compound	space group	case	method	energy difference ΔE with respect to the unstrained lattice [meV per atom]	mean in-plane stress σ_∥ (positive = tensile) [GPa]
monoclinic ordered Hf0.5Zr0.5O2	Pc, No. 7	-1.5% biaxial strain parallel to (001), zero out-of-plane strain	rVV10	9.163	-8.112